Simulation summary

* amorphous Ta3N5 network, one N2 molecule, at rest in the deepest energy well of a single cell, centered 2.44 Å from the closest atom of the undisturbed matrix, with a closest contact of 2.23 Å between N and Ta: r²SCAN+rVV10 (remark: a learned potential made the glass; bonds of the glass change; for the intact gas, which may also react with the glass) largest harmonic wavenumber of the guest species with the host immobilized 2340 cm^-1, harmonic vibrational frequency of the guest's 2nd highest mode with the glass atoms frozen 390 cm^-1, 3rd highest harmonic frequency from the guest-only partial Hessian 330 cm^-1, 4th highest harmonic normal-mode frequency of the gas species with the glass network fixed 280 cm^-1, 5th highest harmonic normal-mode frequency of the gas species with the glass network fixed 260 cm^-1, 6th highest harmonic normal-mode frequency of the gas species with the glass network fixed 190 cm^-1
* densified form of amorphous SiO2, one NO molecule, at one cell's bottleneck, in a ring of 10 Si and 10 O atoms, centred 2.04 Å from the nearest atom of the undisturbed glass, closest contact N to O 2.23 Å, at the transition state: r²SCAN+rVV10 (remark: the glass is a bond-switching model; the search can miss sites where the gas takes an electron or reacts) largest harmonic wavenumber of the guest species with the host immobilized 1920 cm^-1, harmonic vibrational frequency of the guest's 2nd highest mode with the glass atoms frozen 340 cm^-1, 3rd highest harmonic frequency from the guest-only partial Hessian 330 cm^-1, 4th highest harmonic normal-mode frequency of the gas species with the glass network fixed 210 cm^-1, 5th highest harmonic normal-mode frequency of the gas species with the glass network fixed 130 cm^-1
* amorphous Sc2O3, one Ne atom, at one cell's bottleneck, in a ring of 3 Sc and 3 O atoms, centred 1.8 Å from the nearest atom of the undisturbed glass, closest contact Ne to O 2.15 Å, at the transition state: r²SCAN+rVV10 (remark: a learned potential made the glass) largest harmonic wavenumber of the guest species with the host immobilized 440 cm^-1, harmonic vibrational frequency of the guest's 2nd highest mode with the glass atoms frozen 380 cm^-1
* amorphous GeO2 network, one NH3 molecule, at one cell's bottleneck, in a ring of 11 Ge and 11 O atoms, centred 2.21 Å from the nearest atom of the undisturbed glass, closest contact H to O 1.84 Å, at the transition state: r²SCAN+rVV10 (remark: a learned potential made the glass; a lower path may be missing) 7th highest harmonic normal-mode frequency of the gas species with the glass network fixed 560 cm^-1, 8th highest harmonic normal-mode frequency of the gas species with the glass network fixed 440 cm^-1, 9th highest harmonic normal-mode frequency of the gas species with the glass network fixed 300 cm^-1, 10th highest harmonic normal-mode frequency of the gas species with the glass network fixed 280 cm^-1, 11th highest harmonic normal-mode frequency of the gas species with the glass network fixed 240 cm^-1
* amorphous SiOₓ with x = 1.5 (modelled as Si44O66), one He atom, at one cell's bottleneck, in a ring of 7 Si and 6 O atoms, centred 2.16 Å from the nearest atom of the undisturbed glass, closest contact He to O 2.34 Å, at the transition state: r²SCAN+rVV10 (remark: the glass is a bond-switching model) largest harmonic wavenumber of the guest species with the host immobilized 450 cm^-1, harmonic vibrational frequency of the guest's 2nd highest mode with the glass atoms frozen 390 cm^-1
* amorphous Si28B24N54C8H10 cell representing SiBCN with 8 at.% H, one NO molecule, at rest in the deepest energy well of a single cell, centered 2.7 Å from the closest atom of the undisturbed matrix, with a closest contact of 2.48 Å between O and H: r²SCAN+rVV10 (remark: the glass is a bond-switching model; the search can miss sites where the gas takes an electron or reacts; for the intact gas, which may also react with the glass) largest harmonic wavenumber of the guest species with the host immobilized 1890 cm^-1, harmonic vibrational frequency of the guest's 2nd highest mode with the glass atoms frozen 230 cm^-1, 3rd highest harmonic frequency from the guest-only partial Hessian 140 cm^-1, 4th highest harmonic normal-mode frequency of the gas species with the glass network fixed 120 cm^-1, 5th highest harmonic normal-mode frequency of the gas species with the glass network fixed 100 cm^-1, 6th highest harmonic normal-mode frequency of the gas species with the glass network fixed 50 cm^-1
* amorphous Y2Si2O7 network, one He atom, at rest in the deepest energy well of a single cell, centered 2.57 Å from the closest atom of the undisturbed matrix, with a closest contact of 2.59 Å between He and O: r²SCAN+rVV10 (remark: a learned potential made the glass) largest harmonic wavenumber of the guest species with the host immobilized 270 cm^-1, harmonic vibrational frequency of the guest's 2nd highest mode with the glass atoms frozen 210 cm^-1, 3rd highest harmonic frequency from the guest-only partial Hessian 140 cm^-1
* borophosphosilicate glass with a 3:2:14 molar ratio of boron to phosphorus to silicon (model composition Si28B6P4O75), one NO molecule, at one cell's bottleneck, in a ring of 7 Si, 1 B, 1 P and 9 O atoms, centred 2.21 Å from the nearest atom of the undisturbed glass, closest contact N to B 2.52 Å, at the transition state: r²SCAN+rVV10 (remark: the glass is a bond-switching model; the search can miss sites where the gas takes an electron or reacts) largest harmonic wavenumber of the guest species with the host immobilized 1980 cm^-1, harmonic vibrational frequency of the guest's 2nd highest mode with the glass atoms frozen 260 cm^-1, 3rd highest harmonic frequency from the guest-only partial Hessian 230 cm^-1, 4th highest harmonic normal-mode frequency of the gas species with the glass network fixed 170 cm^-1, 5th highest harmonic normal-mode frequency of the gas species with the glass network fixed 100 cm^-1
* amorphous GeS2 network, one CO2 molecule, at rest in the deepest energy well of a single cell, centered 2.73 Å from the closest atom of the undisturbed matrix, with a closest contact of 2.97 Å between O and S: r²SCAN+rVV10 (remark: a learned potential made the glass) largest harmonic wavenumber of the guest species with the host immobilized 2390 cm^-1, harmonic vibrational frequency of the guest's 2nd highest mode with the glass atoms frozen 1350 cm^-1, 3rd highest harmonic frequency from the guest-only partial Hessian 610 cm^-1, 4th highest harmonic normal-mode frequency of the gas species with the glass network fixed 580 cm^-1, 5th highest harmonic normal-mode frequency of the gas species with the glass network fixed 150 cm^-1, 6th highest harmonic normal-mode frequency of the gas species with the glass network fixed 120 cm^-1
* hydrogenated amorphous carbon (a-C:H) with 36% H (modelled as C96H54), one CO2 molecule, at one cell's bottleneck, in a ring of 23 C atoms, centred 1.52 Å from the nearest atom of the undisturbed glass, closest contact O to H 1.83 Å, at the transition state: r²SCAN+rVV10 (remark: the glass is a bond-switching model; for the intact gas, which may also react with the glass) largest harmonic wavenumber of the guest species with the host immobilized 2440 cm^-1, harmonic vibrational frequency of the guest's 2nd highest mode with the glass atoms frozen 1360 cm^-1, 3rd highest harmonic frequency from the guest-only partial Hessian 550 cm^-1, 4th highest harmonic normal-mode frequency of the gas species with the glass network fixed 510 cm^-1, 5th highest harmonic normal-mode frequency of the gas species with the glass network fixed 380 cm^-1, 6th highest harmonic normal-mode frequency of the gas species with the glass network fixed 230 cm^-1
* amorphous Si4O5N2, one H2O molecule, at one cell's bottleneck, in a ring of 7 Si, 3 N and 4 O atoms, centred 2.07 Å from the nearest atom of the undisturbed glass, closest contact H to O 1.73 Å, at the transition state: r²SCAN+rVV10 (remark: a learned potential made the glass; for the intact gas, which may also react with the glass; a lower path may be missing) 7th highest harmonic normal-mode frequency of the gas species with the glass network fixed 410 cm^-1, 8th highest harmonic normal-mode frequency of the gas species with the glass network fixed 280 cm^-1
* amorphous MgSiO3 network, one He atom, at rest in the deepest energy well of a single cell, centered 2.52 Å from the closest atom of the undisturbed matrix, with a closest contact of 2.49 Å between He and Mg: r²SCAN+rVV10 (remark: a learned potential made the glass; bonds of the glass change) largest harmonic wavenumber of the guest species with the host immobilized 230 cm^-1, harmonic vibrational frequency of the guest's 2nd highest mode with the glass atoms frozen 210 cm^-1, 3rd highest harmonic frequency from the guest-only partial Hessian 120 cm^-1
* amorphous SiOₓ with x = 1.75 (modelled as Si40O70), one NH3 molecule, at one cell's lowest site, centred 2.69 Å from the nearest atom of the undisturbed glass, closest contact N to Si 2.46 Å, at rest: r²SCAN+rVV10 (remark: the glass is a bond-switching model) 7th highest harmonic normal-mode frequency of the gas species with the glass network fixed 520 cm^-1, 8th highest harmonic normal-mode frequency of the gas species with the glass network fixed 500 cm^-1, 9th highest harmonic normal-mode frequency of the gas species with the glass network fixed 190 cm^-1, 10th highest harmonic normal-mode frequency of the gas species with the glass network fixed 180 cm^-1, 11th highest harmonic normal-mode frequency of the gas species with the glass network fixed 140 cm^-1
* amorphous InGaZnO4 network, one Kr atom, at one cell's bottleneck, in a ring of 3 In, 3 Zn and 6 O atoms, centred 2.04 Å from the nearest atom of the undisturbed glass, closest contact Kr to O 2.64 Å, at the transition state: r²SCAN+rVV10 (remark: a learned potential made the glass; bonds of the glass change; a lower path may be missing) largest harmonic wavenumber of the guest species with the host immobilized 200 cm^-1, harmonic vibrational frequency of the guest's 2nd highest mode with the glass atoms frozen 160 cm^-1
* amorphous Na2Si2O5 network, one triplet O2 molecule, at one cell's bottleneck, in a ring of 3 Na, 3 Si and 6 O atoms, centred 1.8 Å from the nearest atom of the undisturbed glass, closest contact O to Na 2.35 Å, at the transition state: r²SCAN+rVV10 (remark: a learned potential made the glass; bonds of the glass change; the search can miss sites where the gas takes an electron or reacts; one of the path's saddles is unconfirmed, so the barrier may be too low) largest harmonic wavenumber of the guest species with the host immobilized 1560 cm^-1, harmonic vibrational frequency of the guest's 2nd highest mode with the glass atoms frozen 230 cm^-1, 3rd highest harmonic frequency from the guest-only partial Hessian 190 cm^-1, 4th highest harmonic normal-mode frequency of the gas species with the glass network fixed 150 cm^-1, 5th highest harmonic normal-mode frequency of the gas species with the glass network fixed 130 cm^-1
* amorphous SnO2 network, one triplet O2 molecule, energetically preferred site in one glass model, centered 1.83 Å from the nearest atom of the unperturbed network, closest approach O–O at 2.38 Å, guest at rest: r²SCAN+rVV10 (remark: a learned potential made the glass; the search can miss sites where the gas takes an electron or reacts) largest harmonic wavenumber of the guest species with the host immobilized 1560 cm^-1, harmonic vibrational frequency of the guest's 2nd highest mode with the glass atoms frozen 290 cm^-1, 3rd highest harmonic frequency from the guest-only partial Hessian 270 cm^-1, 4th highest harmonic normal-mode frequency of the gas species with the glass network fixed 240 cm^-1, 5th highest harmonic normal-mode frequency of the gas species with the glass network fixed 220 cm^-1, 6th highest harmonic normal-mode frequency of the gas species with the glass network fixed 140 cm^-1